First-principles data

Within PBEsol, ordered Ga0.5Al0.5P0.5As0.5 (Pmm2) (+1.5% isotropic strain within the (100) plane) is found to have a computed smallest valence-to-conduction band gap at the same k-point of 1.238 eV. Within revTPSS, body-centered tetragonal NbO2 (I4_1/a) (-1% isotropic strain within the (001) plane) is found to have a computed smallest valence-to-conduction band gap at the same k-point of 0.526 eV.